DFT results

Within r2SCAN+rVV10 shifted to the HSE06 gap, Sc₂SnTe₄ in C2/m is found to have a calculated offset of the absorption onset above the band gap of 0.70 eV, a photon energy hν at the 10 per micron onset of direct absorption of 1.86 eV, a direct optical absorption coefficient α at λ = 589 nm of 27 per μm and a η_max of an ideal 0.5 μm thick solar cell (direct transitions only) of 5.0 %.

Ti2RhIr5 in Amm2 was studied in DFT-r2SCAN, where its average Bader charge of Ti equals 1.62 e, its average Bader charge of Rh equals -0.32 e and its average Bader charge of Ir equals -0.58 e.

Within r2SCAN+rVV10, Tl2SnGeI6 in P4mm is found to have a mean Tl Bader volume of 40.0 Å^3, a mean Sn Bader volume of 23.4 Å^3, a mean Ge Bader volume of 19.3 Å^3 and a mean I Bader volume of 50.0 Å^3.

Within DFT-r2SCAN, Ni2IrCu2Zn2 in C2/m is found to have a Ni 3d partial density of states at the Fermi level per eV per Ni atom of 0.78, an Ir 5d partial density of states at the Fermi level per eV per Ir atom of 0.94, a Cu 3d partial density of states at the Fermi level per eV per Cu atom of 0.11 and a Zn 3d partial density of states at the Fermi level per eV per Zn atom of 0.013.

CuAl₂S₄ in Fd3̄m was studied in DFT-r2SCAN, where its ε1 at 633 nm equals 2.1 and its Im(ε) at 633 nm equals 0.65.

Within DFT-r2SCAN, Ca₇Pt₂Au₂ in Imm2 is found to have a density of states at the Fermi level with spin-orbit coupling of 0.44 per eV per atom.

Within DFT-r2SCAN, Ag₂In₈Sn in P1̄ is found to have an elastic constant C44 of 13.6 GPa, an elastic constant C55 of 3.1 GPa, an elastic constant C66 of 4.0 GPa, an elastic constant C14 of -1.7 GPa, an elastic constant C15 of 0.3 GPa and an elastic constant C16 of -1.0 GPa.

Within DFT-r2SCAN, TcIr in P6̄m2 is found to have an interband ε2 at 3 eV of 31 and an interband ε2 at 5 eV of 12.

Within r2SCAN+rVV10, CsPuSiS4 in P-1 is found to have a hole effective mass at 5° from the normal to the ac plane of 15 m_e and a hole band mass in a direction inclined at 5° to [100] of 35 m_e.

Within r2SCAN+rVV10 shifted to the HSE06 gap, CsSeCN in Pnma is found to have a RI at 589 nm (along a) of 2.00, a refractive index along the b axis at 589 nm of 1.69 and a refractive index along the c axis at 589 nm of 1.91.

Within r2SCAN shifted to the HSE06 gap, Rb₄PrAc₃O₈ in R3̄m (remark: 4f levels left out) is found to have a photon energy hν at the 1 per micron onset of direct absorption of 4.57 eV, a calculated offset of the absorption onset above the band gap of 0.24 eV, a photon energy hν at the 10 per micron onset of direct absorption of 5.12 eV, a direct optical absorption coefficient α at λ = 589 nm of 0.00 per μm and a η_max of an ideal 0.5 μm thick solar cell (direct transitions only) of 0.0 %.

Within DFT-r2SCAN, YAgAu in I4mm is found to have a calculated energy gap of 0.00 eV.

Within DFT-r2SCAN, Hf₃V₂Ge₃ in P6₃/mcm is found to have a V–V nearest-neighbor distance of 2.62 Å and a minimum hafnium–germanium bond distance d_min of 2.68 Å.

Within DFT-r2SCAN, Fe₂ZnAl₃ in P4/mmm is found to have an average Bader charge of Fe of -1.99 e, an average Bader charge of Zn of -0.79 e and an average Bader charge of Al of 1.59 e.

YInTe₂ in Pmmn was studied in r2SCAN+rVV10 shifted to the HSE06 gap, where its calculated offset of the absorption onset above the band gap equals 0.96 eV, its photon energy hν at the 10 per micron onset of direct absorption equals 2.05 eV, its direct optical absorption coefficient α at λ = 589 nm equals 14 per μm and its η_max of an ideal 0.5 μm thick solar cell (direct transitions only) equals 3.1 %.

Within r2SCAN+rVV10, La₆AsP₄ in Cmcm is found to have an elastic constant C11 of 124 GPa, an elastic constant C12 of 51.0 GPa, an elastic constant C13 of 36.2 GPa, an elastic constant C22 of 104 GPa, an elastic constant C23 of 47.5 GPa and an elastic constant C33 of 98.0 GPa.